DFT results

We ran r2SCAN ΔSCF on r2SCAN+rVV10 geometries on an F atom (in F5Mo; bonded to Mo, and to 2 La of the surface; F-Mo 1.93 Å, F-surface La 2.84 to 2.87 Å; one of 2 alike) of reacted MoF6 (split into F5MoO (with O from the slab, on La) and F (on La)) on clean h-La2O3(0001) surface (coverage 0.83 per nm²) (remark: not checked against measurements; other products may be lower) and found that its initial-state contribution to the F 1s core-level shift relative to F bonded to Mo in gas-phase MoF6 is -1.22 eV.